Simulation summary

Q: What does HSE06 give for a defect pair of substitutional C on the O site and substitutional Zr on the Hf site in ferroelectric orthorhombic HfO₂ (charge +1, spin 1/2, on the O site with 4 Hf at a mean 2.18 Å, about C1 symmetry, nucleus: C with 1 O at 1.43 Å, 3 Hf at 2.22 to 2.52 Å and 1 Zr at 2.25 Å, part of the defect and with the most spin) (remark: the electron may be partly the host's own)?
A: The isotropic ¹³C hyperfine coupling constant is 55.1 MHz, the anisotropic ¹³C HFC A_aniso (A∥ = A_iso + 2A_aniso) is 62.9 MHz, the ∫(ρ↑ − ρ↓) dV over the atom's Voronoi cell is 0.646 electrons, the atomic s spin population ρ_s (PAW sphere) is 0.019 electrons and the local p-channel spin population (PAW-sphere projection) is 0.338 electrons.

Task: estimate the HSE06 result for C on O's site next to P on Si's site in α-quartz SiO2 (space group P3221) (net spin 1 μB at charge 0 and 0 μB at charge -1) (remark: such values missed their lab check).
Answer: full width at half maximum of the emission band at 0 K for electron capture at charge 0 0.67 eV and full width at half maximum of the emission band at 0 K for hole capture at charge -1 0.68 eV

Task: estimate the RPBE//rev-vdW-DF2 result for the reaction cyclo[C(CHC)CCHCHCH]* → cyclo[CCCHCHCH]* + CHC* on Al-terminated Ni2Al3(10-11) (remark: not checked against measurements).
Answer: ΔE of reaction with adsorbates at infinite separation 0.16 eV

Task: estimate the RPBE ΔSCF on r²SCAN+rVV10 geometries result for a Cl atom (bonded to Ta) of intact adsorbed TaCl5 on clean Ir(111) (coverage 0.98 per nm²) (remark: not checked against measurements; a charge-transfer final state, so the main line may lie higher).
Answer: ΔE_B(Cl 2p3/2) + Φ(adsorbate-free surface), relative to the average over 5 Cl bonded to Ta in gaseous TaCl₅ -2.51 eV

Task: estimate the r2SCAN result for the oxygen-vacancy–fluorine complex near the interface of a-SiO₂-capped β-Ga₂O₃(-201) (1.0 Å into the β-Ga2O3 from interface 1) (remark: one site in one model; not checked against measurements).
Answer: passivation reaction energy (negative if exothermic) exchanging atoms with F2 molecules (Fermi level at mid-gap of β-Ga2O3) -4.58 eV and passivation reaction energy (negative if exothermic) from HF, releasing 1/2 H2 (Fermi level at mid-gap of β-Ga2O3) -1.76 eV

Q: What does r²SCAN+rVV10 give for the band of the Si-H stretch of SiH2 bonded to Cl and Ge (the lower in wavenumber of 2 such; one mode per cell) at the reacting site after the step SiH2Cl2(g) → SiH2Cl* + Cl* (at two bonded surface atoms (bare Si and bare Ge)) on Si(110) surface with all other sites capped by H (1.3 nm² cell) (remark: not checked against measurements; the product may have lower forms)?
A: The infrared intensity I_⊥ (per cell, field perpendicular to the surface plane) is 9.5 km/mol.

Task: estimate the r²SCAN+rVV10//rev-vdW-DF2 result for the reaction CH3CH(CH3)OH* → CH3C(CH3)OH* + H* on Ru(0001) precovered with 9.8 CO per nm² (1.02 nm² cell) (remark: the same calculation in rev-vdW-DF2 missed its lab check on clean surfaces' barriers; the barrier may be too high, as the path starts above the reactants' lowest state; the barrier may be too low, as DFT didn't follow the whole path; any barrier to entering the layer is left out).
Answer: transition-state energy referenced to the vapor-phase reactant -0.12 eV

Q: What does HISS give for substitutional Si on the Al site in alpha-Al₂O₃ (space group No. 167) (net spin 0 μB at charge +1 and 1 μB at charge 0) (remark: one charge is never the lowest (negative U); from an extrapolated curve; such values missed their lab check)?
A: The E(q = 0, R_eq of q = +1) − E(q = 0, R_eq of q = 0) is 2.98 eV and the dimensionless Huang–Rhys coupling constant S for the defect relaxing in charge state 0 from its charge +1 geometry is 60.